Computed values

[PBEsol] rock-salt TiN (Fm-3m), +1.5% (001) biaxial strain, out-of-plane dimension fixed: resistivity times mean free path, ρλ (in the basal plane) = 6.130 10⁻¹⁶ Ω m², resistivity times mean free path, ρλ (along c) = 5.981 10⁻¹⁶ Ω m², energy relative to the unstrained cell = 9.717 meV/atom, mean in-plane stress, positive in tension = 10.62 GPa